First-principles data

[HSE06 at r2SCAN's lattice] 3C-carborundum (F-43m), (O(C)–H(i)) defect complex, 3C, q = +1, C_2v: ⟨d(H–Si)⟩ (defect H, 2 neighbors, 90-site cell, 1 k-point) = 1.617 Å, ⟨d(O–Si)⟩ (defect O, 2 neighbors, 90-site cell, 1 k-point) = 1.703 Å